First-principles data

In experiments on Rb2MnF6 (P63mc), the density is 3.98 g/cm³ (hexagonal, K2MnF6 type, X-ray density). r²SCAN+U predicts that Rb2MnF6 (P63mc) has a density of 3.89 g/cm³ and an energy above competing phases of -62 meV/atom.
r²SCAN gives the Zr2V3Ru (11-20) surface (P6_3/mmc) a work function of 3.85 eV.